formula, space group, system, functional, remark, result, lab value
full-Heusler YPd2Sn, -, (100) surface plane, r2SCAN, perhaps lowered by a distortion, surface energy per unit area 1.22 J m⁻², -
monoclinic LiAlSiTe2Se2, No. 5, -, r2SCAN+rVV10, -, compression modulus 29 GPa, -
Cs2Cu4ScReTe4Se4, C2, -, r2SCAN, -, enthalpy of formation -0.61 eV atom⁻¹, -
CdZnSiO4, Pnma, -, HSE06, -, theoretical Eg^dir 4.03 eV; theoretical SOC-corrected band gap 4.03 eV, -
hexagonal magnesium selenide (Mg35Se), No. 187, -, r2SCAN, -, mass density 1.92 g/cm3; E_hull (compound itself excluded from the hull) 66 meV per atom; cohesive energy per atom 1.75 eV atom⁻¹; DOS at EF 0.40 per eV per atom, -
rhombohedral zirconium nitride (Zr3N4), No. 160, -, PBEsol, -, mass density 6.11 g/cm3; E_hull (compound itself excluded from the hull) 84 meV per atom, "Zr3N4 (cubic (c-Zr3N4), I-43d): density 7.15 g/cm³"
monoclinic LiSi6N4, No. 9, -, r2SCAN, -, enthalpy of formation -0.86 eV atom⁻¹, -
tau7-Fe2Al3Si3, -, "(011) surface plane, no spin", r2SCAN, -, surface energy per unit area 1.70 J m⁻², -